Simulation summary

Q: What does r²SCAN+SOC give for In3Rh2Ir(010) (Cmmm) (thickness t = 19.7 Å) (remark: doubtful: it includes the strain energy of another functional's geometry)?
A: The surface energy is 1.3 J/m2.